## (010)-oriented FeCoNi surface [Imm2], d_slab = 7.0 Å
MACE-MPA-0 (machine-learned potential) results
surface energy: 2.5 J/m²

## NiCuAl3 [P-3m1], Li-for-Cu substitution, 1 in every 6 substituted
LDA results
density of states within about 0.4 eV of the Fermi level: 0.208 states/eV per atom

## BiSbSe3 [R3m]
PBEsol+D3 results
remark: without LO-TO splitting
highest zone-center phonon: 200 cm⁻¹

## ZrO2 [P42/nmc], Ta substituting for Zr, 1 in 8
PBEsol results
substitution energy: 3.4 eV

## YSc2N3, (110) film, thickness ≈ 9 Å, indexed as {100} in the underlying cubic cell, Al substituted for the outermost Y
PBE results
electron affinity: 3.8 eV

## Cd4STeSe2 [Pm]
LDA results
density: 5.730 g/cm³
mean distance to the nearest neighbour: 2.581 Å
lattice constant a: 6.037 Å
lattice constant b: 4.290 Å
lattice constant c: 8.586 Å
β of the conventional cell: 90.03 °

## SnPtSe4 [C2/m], sheet, number of layers: 1
HSEsol results
theoretical smallest direct gap: 1.888 eV

## GaAlAs2 [R3m]
PBE results
lattice constant a: 4.069 Å
lattice constant c: 39.81 Å

## (001)-oriented In surface [I4/mmm], d_slab = 11.3 Å
PBEsol results
remark: doubtful: the k-mesh, or the interpolation on it, may be too coarse
surface energy: 0.5 J/m²
experimental value: In (I4/mmm): mean surface energy 0.63 J/m² (generally measured just below the melting point)

## (001)-oriented AgReO4 scheelite surface, d_slab = 5.8 Å
BLYP results
remark: doubtful: it includes the strain energy of another functional's geometry
surface energy: 0.1 J/m²

## (001)-oriented Ge surface [P43212], hydrogen-terminated film, 7.2 Å thick
HSE06 results
electron affinity: 3.5 eV

## BaSrF4 [R-3m], (11-20) surface, 4.3 Å film
LDA (VWN) results
theoretical smallest direct gap: 5.913 eV

## ZrSi3O8 [C2], N-for-O substitution (site 2 of 4), 1 in every 16 substituted
PBEsol results
theoretical widest gap near the Fermi level: 3.643 eV
theoretical gap between filled and empty levels: 0.651 eV

## ZnSiO3 [Imm2]
PBEsol results
lattice constant a: 2.751 Å
lattice constant b: 10.86 Å
lattice constant c: 5.868 Å

## AlIn2GaP4 [Pm], Si substituting for P (site 2 of 4), 6.25% Si
r²SCAN results
lattice constant a: 6.635 Å
lattice constant b: 3.989 Å
lattice constant c: 6.972 Å
mean distance from the doped site to its 4 nearest neighbours: 2.487 Å
change in volume per atom: 0.636 %

## Ti3SeS2 [Cm]
RPBE results
remark: doubtful
density of states within about 0.2 eV of the Fermi level: 0.191 states/eV per atom